[HSE06 on r2SCAN geometries] amorphous InGaZnO₄, Ga atom (bonded to 4 O; 2.58 Å from the defect) at an O vacancy holding two H (charge +2; as one H on metal and a hydroxyl; the missing O was bonded to 2 In, 1 Ga and 1 Zn; nearest metals In at 2.0 Å, Zn at 2.1 Å, Ga at 2.3 Å, In at 2.8 Å and Zn at 3.2 Å) (remark: such values missed their lab check; a learned potential made the glass; the sign means little, as η is near 1): quadrupole coupling C_Q of ⁷¹Ga = -19.9 MHz